Computed values

KCu2InF8 in I422 / r2SCAN+U / total magnetic moment per atom: 0.0 μB per atom
LiMgMoCl6 in P-31c / r2SCAN+U / total magnetic moment per atom: 0.0 μB per atom
Fe5Ir4 in I4/mmm / r2SCAN / total magnetic moment per atom: 0.0 μB per atom
Ce4O3N in Pm-3m / r2SCAN / total magnetic moment per atom: 0.0 μB per atom
UNi2B2C in I4/mmm / r2SCAN / total magnetic moment per atom: 0.0 μB per atom
BaYbAsBr in R3m / r2SCAN+rVV10 / total magnetic moment per atom: 0.0 μB per atom
Na2BiSnBr8 in P2/m / r2SCAN+rVV10 / total magnetic moment per atom: 0.0 μB per atom
Zr3Mn2Ag in P4/mmm / r2SCAN / total magnetic moment per atom: 0.8 μB per atom